{"compound": "TlPF6", "space_group": "R-3m", "method": "r²SCAN", "theoretical energy band gap [eV]": 6.60}
{"compound": "Ta2PtAl3", "space_group": "P63/mmc", "method": "HSEsol+SOC", "theoretical energy band gap [eV]": 0.00}